{"compound": "tetragonal Ac₂HfN₂Te₂", "space_group": "No. 139", "method": "WC", "E_onset (α = 10 μm⁻¹) [eV]": 1.813, "reflectance at 589 nm [%]": 36.26, "refractive index at 589 nm": 3.856, "extinction coefficient κ (λ = 589 nm)": 0.785, "refractive index at 193 nm": 1.740, "extinction coefficient κ (λ = 193 nm)": 2.163}
{"compound": "monoclinic LiLa₂RuO₆", "space_group": "No. 14", "method": "r2SCAN+rVV10", "E_onset (α = 10 μm⁻¹) [eV]": 2.335, "reflectance at 589 nm [%]": 24.79, "refractive index at 589 nm": 2.979, "extinction coefficient κ (λ = 589 nm)": 0.100, "refractive index at 193 nm": 2.304, "extinction coefficient κ (λ = 193 nm)": 1.237}
{"compound": "triclinic Au₂InAlSSe₃", "space_group": "No. 1", "method": "DFT (r2SCAN)", "E_onset (α = 10 μm⁻¹) [eV]": 2.813, "reflectance at 589 nm [%]": 25.83, "refractive index at 589 nm": 3.067, "extinction coefficient κ (λ = 589 nm)": 0.019, "refractive index at 193 nm": 1.874, "extinction coefficient κ (λ = 193 nm)": 1.901}
{"compound": "trigonal manganese monoselenide", "space_group": "No. 164", "system": "(0001)-plane biaxial strain: +2%, cell clamped out of plane", "method": "rev-vdW-DF2", "E_onset (α = 10 μm⁻¹) [eV]": 1.451, "reflectance at 589 nm [%]": 32.71, "refractive index at 589 nm": 3.302, "extinction coefficient κ (λ = 589 nm)": 1.059, "refractive index at 193 nm": 1.688, "extinction coefficient κ (λ = 193 nm)": 1.413, "expt.": "unstrained MnSe (Fm-3m): refractive index = 2.83 (extrapolated to infinite wavelength)"}
{"compound": "alpha-PbO2-type tin(IV) oxide", "space_group": "No. 60", "method": "TASK", "E_onset (α = 10 μm⁻¹) [eV]": 5.046, "reflectance at 589 nm [%]": 9.215, "refractive index at 589 nm": 1.872, "extinction coefficient κ (λ = 589 nm)": 0.000, "refractive index at 193 nm": 2.087, "extinction coefficient κ (λ = 193 nm)": 0.324, "expt.": "SnO2 (rutile, P42/mnm): refractive index = 1.9968 (tetragonal)"}
{"compound": "tetragonal NaF₅", "space_group": "No. 141", "system": "under 5 GPa pressure", "method": "DFT-PBEsol", "E_onset (α = 10 μm⁻¹) [eV]": 1.100, "reflectance at 589 nm [%]": 66.58, "refractive index at 589 nm": 1.178, "extinction coefficient κ (λ = 589 nm)": 3.059, "refractive index at 193 nm": 0.762, "extinction coefficient κ (λ = 193 nm)": 0.038}
{"compound": "cubic Rb₃CoH₆", "space_group": "No. 225", "system": "(111)-plane biaxial strain: +2.4%, cell clamped out of plane", "method": "TASK", "E_onset (α = 10 μm⁻¹) [eV]": 5.257, "reflectance at 589 nm [%]": 7.011, "refractive index at 589 nm": 1.720, "extinction coefficient κ (λ = 589 nm)": 0.000, "refractive index at 193 nm": 0.797, "extinction coefficient κ (λ = 193 nm)": 1.544}
{"compound": "cubic Sr₂HfPtO₆", "space_group": "No. 225", "method": "mTASK", "E_onset (α = 10 μm⁻¹) [eV]": 4.603, "reflectance at 589 nm [%]": 13.33, "refractive index at 589 nm": 2.150, "extinction coefficient κ (λ = 589 nm)": 0.000, "refractive index at 193 nm": 2.196, "extinction coefficient κ (λ = 193 nm)": 0.680}
{"compound": "orthorhombic MgZnAl₄O₈", "space_group": "No. 38", "method": "DFT (r2SCAN)", "E_onset (α = 10 μm⁻¹) [eV]": 6.412, "reflectance at 589 nm [%]": 8.015, "refractive index at 589 nm": 1.790, "extinction coefficient κ (λ = 589 nm)": 0.000, "refractive index at 193 nm": 2.055, "extinction coefficient κ (λ = 193 nm)": 0.154}
{"compound": "Mg2LuSbO6", "space_group": "C2/m", "method": "hybrid DFT (HSE06)", "E_onset (α = 10 μm⁻¹) [eV]": 5.943, "reflectance at 589 nm [%]": 8.760, "refractive index at 589 nm": 1.841, "extinction coefficient κ (λ = 589 nm)": 0.000, "refractive index at 193 nm": 2.236, "extinction coefficient κ (λ = 193 nm)": 0.376}
{"compound": "tetradymite-type Bi₂Se₂Te", "system": "[0001] axis strained uniaxially by +1.2%", "method": "HSEsol", "E_onset (α = 10 μm⁻¹) [eV]": 1.755, "reflectance at 589 nm [%]": 55.23, "refractive index at 589 nm": 6.133, "extinction coefficient κ (λ = 589 nm)": 1.977, "refractive index at 193 nm": 0.887, "extinction coefficient κ (λ = 193 nm)": 1.495}
{"compound": "monoclinic Pb₂HgO₂Cl₂", "space_group": "No. 12", "system": "biaxially strained by +2.4% in the (010) plane", "method": "rev-vdW-DF2", "E_onset (α = 10 μm⁻¹) [eV]": 3.074, "reflectance at 589 nm [%]": 19.56, "refractive index at 589 nm": 2.586, "extinction coefficient κ (λ = 589 nm)": 0.000, "refractive index at 193 nm": 2.125, "extinction coefficient κ (λ = 193 nm)": 1.648}
{"compound": "Ruddlesden-Popper Ba2ZrO4", "space_group": "I4/mmm", "system": "+3% uniaxial strain along [001]", "method": "OFR2", "E_onset (α = 10 μm⁻¹) [eV]": 4.198, "reflectance at 589 nm [%]": 14.43, "refractive index at 589 nm": 2.225, "extinction coefficient κ (λ = 589 nm)": 0.000, "refractive index at 193 nm": 2.174, "extinction coefficient κ (λ = 193 nm)": 1.090}
{"compound": "trigonal YGeTaO₆", "space_group": "No. 149", "system": "biaxially strained by -1% in the (0001) plane", "method": "hybrid DFT (HSE06)", "E_onset (α = 10 μm⁻¹) [eV]": 5.856, "reflectance at 589 nm [%]": 10.94, "refractive index at 589 nm": 1.989, "extinction coefficient κ (λ = 589 nm)": 0.000, "refractive index at 193 nm": 2.764, "extinction coefficient κ (λ = 193 nm)": 0.703}
{"compound": "triclinic tungsten sulfide tetrachloride", "space_group": "No. 2", "method": "HSE06+D3(BJ)", "E_onset (α = 10 μm⁻¹) [eV]": 3.012, "reflectance at 589 nm [%]": 17.49, "refractive index at 589 nm": 2.438, "extinction coefficient κ (λ = 589 nm)": 0.000, "refractive index at 193 nm": 1.922, "extinction coefficient κ (λ = 193 nm)": 0.707}
{"compound": "rhombohedral MnZr₃O₈", "space_group": "No. 166", "system": "cell parameters taken from MnRh₃O₈", "method": "r2SCAN+rVV10", "E_onset (α = 10 μm⁻¹) [eV]": 3.361, "reflectance at 589 nm [%]": 17.71, "refractive index at 589 nm": 2.453, "extinction coefficient κ (λ = 589 nm)": 0.000, "refractive index at 193 nm": 2.022, "extinction coefficient κ (λ = 193 nm)": 1.116}